{"compound": "triclinic Cu4Se7Si2TeZn2", "space_group": "P1", "method": "sX-LDA", "remark": "doubtful: it includes the strain energy of another functional's geometry", "energy of mixing from Cu2ZnSiTe4 and Cu2ZnSiSe4 in the P1 structure [meV/atom]": 7.026}
{"compound": "Cu4Zn2Si2Te7Se", "space_group": "P1", "method": "PBEsol", "energy of mixing from Cu2ZnSiTe4 and Cu2ZnSiSe4 in the P1 structure [meV/atom]": 7.457}
{"compound": "Cu2ZnSiTe2Se2", "space_group": "P1", "method": "PBEsol", "energy of mixing from Cu2ZnSiTe4 and Cu2ZnSiSe4 in the P1 structure [meV/atom]": 12.01}